Simulation summary

Task: estimate the HSEsol result for the (11-20) facet of MgO2Zn [R3m] (thickness t = 8.2 Å).
Answer: electron affinity 3.33 eV